First-principles data

formula	symmetry	case	theory	remark	result
monolayer BiOI on 1T-TaS2	-	-	r2SCAN+rVV10	-	change of vacuum level on adding the sheet -0.123 eV
CeIrSi	P2$_{1}$3, #198	-	r²SCAN	-	field gradient Vzz (Ir) 36.8 ×10²¹ V/m²; field gradient's asymmetry (Ir) 0.00; quadrupole coupling size (Ir) 727 MHz; highest NQR line (Ir) 363 MHz
trirutile Bi$_{2}$MgO$_{6}$	-	antisite bismuth on the magnesium sublattice, in equilibrium with the host's decomposition products	r2SCAN with HSE06 band edges	further charges may be stable; Its formation energy is below zero at every Fermi level, so either the crystal takes up this defect in bulk, or a competing phase that would limit it isn't listed	formation energy with Fermi level in mid gap -1.38 eV
hexagonal CuS(0001) on top of orthorhombic AlInN$_{2}$(010) [wurtzite (10-10)]	-	-	r2SCAN+rVV10	this method failed a lab check: work of separation	work of separation 1.46 J/m²
amorphous Sb19S81	-	-	r2SCAN+rVV10	-	mean coordination 2.190; formation energy -0.051 eV/atom
CsKIrF$_{6}$	P312, #149	193Ir Mössbauer spectrum	r²SCAN	-	quadrupole splitting (Ir) 7.04 mm/s; field gradient Vzz (Ir) 45.7 ×10²¹ V/m²; field gradient's asymmetry (Ir) 0.00
In0.125Al0.25Ga0.625Sb/In0.4375Al0.4375Ga0.125As0.375Sb0.625 on InAs(110)	-	-	HSE06 with spin–orbit coupling	-	electron barrier from the first layer into the second -0.184 eV; theoretical second layer's gap 0.944 eV
YCu$_{7}$O$_{12}$	Im$\bar{3}$, #204	600 K	r²SCAN	-	frequency below which heat is carried (50%) 68 cm-1; frequency below which heat is carried (90%) 231 cm-1
Pu$_{2}$Rh$_{3}$As	R$\bar{3}$m, #166	-	r²SCAN	-	energy above hull 15 meV/atom
chalcopyrite AgAlSe$_{2}$	I$\bar{4}$2d, #122	manganese replacing aluminum, at the allowed chemical potentials that minimize its formation energy	r2SCAN with HSE06 band edges	further charges may be stable	formation energy with Fermi level in mid gap 0.20 eV
layered Li$_{2}$Ti$_{3}$O$_{7}$	-	hole-type charge carriers	HSE06 with spin–orbit coupling	The holes are so heavy that they may hop rather than move in bands, which the calculation assumes	highest power factor over relaxation time (600 K) 14 ×10¹⁰ W/(m K² s); highest power factor over relaxation time (900 K) 16 ×10¹⁰ W/(m K² s)
Pd4Ag	Immm	-	r2SCAN with spin–orbit coupling	-	magnetic anisotropy constant 1.00 MJ/m³; magnetic anisotropy energy 0.12 meV per magnetic atom
Nb$_{2}$Co$_{3}$Ir$_{3}$	P$\bar{6}$m2, #187	-	r²SCAN	-	quadrupole coupling size (Ir) 192 MHz; highest NQR line (Ir) 95.8 MHz
TiPd$_{6}$Au$_{2}$	C2/m, #12	-	r²SCAN	-	quadrupole coupling size (Au) 135 MHz; highest NQR line (Au) 67.3 MHz
FeAsO$_{4}$	Imma, #74	-	r2SCAN with spin–orbit coupling	-	magnetic anisotropy constant 0.033 MJ/m³; magnetic anisotropy energy 0.016 meV per magnetic atom
Lu$_{2}$Ge$_{2}$O$_{7}$	C2/m, #12	hole-type charge carriers	HSE06 with spin–orbit coupling	-	Seebeck coefficient at 600 K (doping 1e+18 per cm³) 797 μV/K; Seebeck coefficient at 600 K (doping 1e+19 per cm³) 598 μV/K; Seebeck coefficient at 600 K (doping 1e+20 per cm³) 401 μV/K; Seebeck coefficient at 600 K (doping 1e+21 per cm³) 208 μV/K
NiPdPt$_{2}$	R$\bar{3}$m, #166	-	r2SCAN with spin–orbit coupling	-	orbital moments (spins along c, Ni) 0.044 μB; orbital moments (spins along c, Pd) 0.038 μB; orbital moments (spins along c, Pt) 0.042 μB; orbital moments (spins along a, Ni) -0.001 μB; orbital moments (spins along a, Pd) 0.009 μB; orbital moments (spins along a, Pt) 0.078 μB
Zr$_{3}$Sn$_{2}$Se$_{8}$	C2/m, #12	niobium replacing zirconium, Wyckoff position 4h (0, 0.26, 0.5)	DD-RSH-CAM	-	transition level above valence band (+1/0) 0.42 eV; transition level below conduction band (+1/0) 0.43 eV; transition level above valence band (0/-1) 0.69 eV; transition level below conduction band (0/-1) 0.16 eV
ordered Ba$_{0.5}$Ca$_{0.5}$CO$_{3}$	P321, #150	potassium replacing barium, at the allowed chemical potentials that minimize its formation energy	r2SCAN with HSE06 band edges	further charges may be stable	formation energy with Fermi level in mid gap -0.61 eV
YB$_{3}$O$_{6}$	Ibam, #72	vanadium replacing yttrium, at the allowed chemical potentials that minimize its formation energy	r2SCAN with HSE06 band edges	-	formation energy with Fermi level at valence band top (charge +2) 0.29 eV; formation energy with Fermi level at valence band top (charge +1) 0.67 eV; formation energy with Fermi level at valence band top (charge 0) 2.14 eV; formation energy with Fermi level at valence band top (charge -1) 5.75 eV; formation energy with Fermi level at valence band top (charge -2) 13.38 eV
wolframite-type ScTaO$_{4}$	-	titanium replacing tantalum, at the allowed chemical potentials that minimize its formation energy	r2SCAN with HSE06 band edges	further charges may be stable	formation energy with Fermi level at valence band top (charge +3) -0.76 eV; formation energy with Fermi level at valence band top (charge +2) 0.02 eV
Mg2MnTaO6	P1	-	r2SCAN+U	-	rms displacement at 298 K (Mg, a) 0.071 Å; rms displacement at 298 K (Mg, b) 0.070 Å; rms displacement at 298 K (Mg, c) 0.072 Å; rms displacement at 298 K (Mn, a) 0.057 Å; rms displacement at 298 K (Mn, b) 0.059 Å; rms displacement at 298 K (Mn, c) 0.055 Å
CaRuPtGe2	I-4m2	-	r²SCAN	-	quadrupole coupling size (Ru) 29.0 MHz; highest NQR line (Ru) 8.69 MHz; field gradient Vzz (Pt) 10.6 ×10²¹ V/m²; field gradient's asymmetry (Pt) 0.00
Hf$_{3}$Fe$_{2}$In	P4/mmm, #123	-	r2SCAN with spin–orbit coupling	-	magnetic anisotropy constant 0.64 MJ/m³; magnetic anisotropy energy 0.21 meV per magnetic atom